optB88-vdW//rev-vdW-DF2 gives the reaction HCOOH* → COOH* + H* on Ru(0001) precovered with 1.3 (EtCp) per nm² (1.59 nm² cell) (remark: the same calculation in rev-vdW-DF2 missed its lab check on clean surfaces' barriers; the clean surface's cell may differ in width) a coverage-induced shift of the transition-state energy from its clean-surface value, both relative to the gas phase of -0.01 eV.
RPBE//rev-vdW-DF2 gives NH$_{3}$* → NH$_{2}$* + H* on Mo(110) precovered with 1.1 C$_{6}$H$_{6}$/nm² (lateral cell area: 1.75 nm²) (remark: the clean surface's cell may differ in width) a coverage-induced shift of the transition-state energy from its clean-surface value, both relative to the gas phase of 0.13 eV.